{"compound": "diamond cubic silicon", "space_group": "Fd-3m, cubic", "system": "Au–vacancy defect pair (AuSi–VSi), charge -1, atom: Si with 3 Si at 2.36 to 2.43 Å and 1 Au at 2.65 Å, 2.1 Å from the defect", "method": "HSE06 ΔSCF on r2SCAN geometries", "remark": "such values missed their lab check; one k-point can split like atoms by about 0.3 eV; the frozen core may make Si's shifts 10 to 20% too large", "core-level Si 2p binding-energy shift (relative to the perfect crystal) [eV]": -0.20}